Calculated properties

Pb2ZrSnO6 (Pmm2), +0.75% uniaxial strain along [100] | r²SCAN (remark: doubtful) | orientationally averaged effective hole mass (harmonic average): 1.365 m₀
Pt2CuAl6 (P-3m1), at 4 GPa | TPSS | density of electronic states g(E) within roughly 0.2 eV on either side of the Fermi level: 0.331 states/eV per atom